{"formula": "Rh3CuGa4", "sg": "C2/m", "case": "Co substituting for Rh (12-fold site), 1 in 12", "xc": "r2SCAN+rVV10", "remark": "doubtful: it includes the strain energy of another functional's geometry", "substitution energy [eV]": 1.1}